| Crystal | Space group | System | Functional | Remark | Substitutional energy [eV] |
|---|---|---|---|---|---|
| rock-salt SnSe | - | Ta incorporated on the Sn sublattice, 1 in 16 | r2SCAN | doubtful | 1.8 |
| In<sub>2</sub>GaAs<sub>2</sub>Sb | Pmm2 | Sn incorporated on the Ga sublattice (next to 4 As), 1 in 4 | PBEsol | - | 0.7 |
| ZrS3 | P21/m | Zn substituting for Zr, 1 in 8 | optPBE-vdW | - | 5.5 |
| In<sub>5</sub>P<sub>2</sub>AsSb<sub>2</sub> | I-4m2 | Pb incorporated on the In sublattice (next to 2 P and 2 Sb), 1 in 25 | r2SCAN | doubtful: the k-mesh, or the interpolation on it, may be too coarse | 1.1 |
| karrooite (MgTi<sub>2</sub>O<sub>5</sub>) | - | Se incorporated on the O sublattice (next to 1 Mg and 3 Ti), 1 in 30 | SevenNet-l3i5 (machine-learned potential) | - | 5.7 |
| Ag<sub>7</sub>In<sub>2</sub>Ga<sub>2</sub>Sn | Cmmm | Cd incorporated on the Ag sublattice (next to 8 Ag and 4 Sn), 1 in 14 | PBEsol | - | 0.1 |
| VW | Pm-3m | Mo incorporated on the vanadium sublattice, 1 in 16 | PET-OMat-S (machine-learned potential) | - | -0.1 |
| Ta<sub>3</sub>Si | P1 | Ti incorporated on the Ta sublattice (4-fold site), 1 in 24 | HSE06 | doubtful: it includes the strain energy of another functional's geometry | -0.2 |
| Nb2Cr3Co | R-3m | Fe substituting for Co, 1 in 4 | SevenNet-0 (machine-learned potential) | - | -0.1 |
| CdSnP<sub>2</sub> chalcopyrite | - | Pt incorporated on the Sn sublattice, 1 in 8 | r2SCAN+D3(BJ)-ATM | - | 1.1 |
| K<sub>2</sub>PbSn<sub>2</sub>Se<sub>4</sub> | C2/m | Ge incorporated on the Sn sublattice, 1 in 12 | PET-OMAD-S (machine-learned potential) | - | 0.3 |
| Be2SnGeAs4 | I-4 | Ga substituting for Ge, 1 in 4 | r2SCAN | - | -0.2 |
| MoMnNi14 | P4/mmm | Co substituting for Ni (site 1 of 5), 1 in 28 | BEEF-vdW | doubtful: it includes the strain energy of another functional's geometry | 0.0 |
| Ti2Mo2S7Te | P3m1 | In substituting for Ti (3-fold site), 1 in 8 | HSE06+D3(BJ) | doubtful: it includes the strain energy of another functional's geometry | 3.2 |
| PtAg3 | Pm-3m | Mg substituting for Ag, 1 in 24 | HSE06 | - | -1.6 |
| double perovskite Sr2AlTaO6 | Fm-3m | Pd substituting for Al, 1 in 4 | PBEsol | doubtful: it includes the strain energy of another functional's geometry | 8.0 |
| Ca<sub>4</sub>Zr<sub>3</sub>TaN<sub>8</sub> | R-3m | O incorporated on the N sublattice (next to 3 Ca and 3 Zr), 1 in 16 | MACE-MPA-0 (machine-learned potential) | - | -2.7 |
| Ti<sub>7</sub>WC<sub>6</sub>N<sub>2</sub> | Pm | Mo incorporated on the Ti sublattice (site 1 of 7), 1 in 14 | PET-OMAD-S (machine-learned potential) | - | 1.9 |
| Cu<sub>6</sub>InO<sub>8</sub> | I4/mmm | N incorporated on the O sublattice, 1 in 16 | HSE06 | - | 3.2 |
| Ca<sub>2</sub>Pt<sub>3</sub>InGa<sub>4</sub> | C222 | Ge incorporated on the Ga sublattice (site 1 of 3), 1 in 12 | HSE06 | doubtful: it includes the strain energy of another functional's geometry | 0.3 |
| RaSrHfSnO6 | F-43m | Cs substituting for Ra, 1 in 4 | r2SCAN | - | 5.3 |
| BaLa<sub>2</sub>O<sub>4</sub> | Fd-3m | Sr incorporated on the Ba sublattice, 1 in 4 | optB86b-vdW | doubtful: it includes the strain energy of another functional's geometry | 0.0 |
| ScRh<sub>2</sub>Si<sub>2</sub> | I4/mmm | Pt incorporated on the Rh sublattice, 1 in 10 | AM05 | doubtful: it includes the strain energy of another functional's geometry | 0.1 |
| ScRuNiZn | F-43m | La incorporated on the Sc sublattice, 1 in 8 | PBEsol | - | 1.4 |
| MoNi<sub>2</sub>Si<sub>3</sub> | R3m | W incorporated on the Mo sublattice, 1 in 4 | PBEsol | - | 0.4 |
| chalcopyrite MgSiAs<sub>2</sub> | - | Au incorporated on the Mg sublattice, 1 in 16 | PET-OMat-S (machine-learned potential) | - | 1.4 |
| PdAgZn<sub>2</sub> | Fm-3m | Cu incorporated on the Pd sublattice, 1 in 8 | HSE06 | - | 1.2 |
| Sr<sub>2</sub>AlGeAs | P-1 | Si incorporated on the Ge sublattice, 1 in 6 | r2SCAN+SOC | doubtful: it includes the strain energy of another functional's geometry | 0.5 |
| PdNiZn<sub>5</sub> | P4/mmm | Pt incorporated on the Ni sublattice, 1 in 4 | LDA | doubtful: it includes the strain energy of another functional's geometry | -0.6 |
| andalusite (Al<sub>2</sub>SiO<sub>5</sub>) | - | Ge incorporated on the Si sublattice, 1 in 4 | HSE06 | - | 3.7 |
| HfAuIn | P-6m2 | Ge incorporated on the In sublattice, 1 in 12 | r2SCAN | - | -0.2 |
| Tl<sub>2</sub>ReBr<sub>6</sub> | C2/m | Te incorporated on the Br sublattice (site 1 of 2), 1 in 24 | r2SCAN | not the ground state; doubtful: it includes the strain energy of another functional's geometry | 1.9 |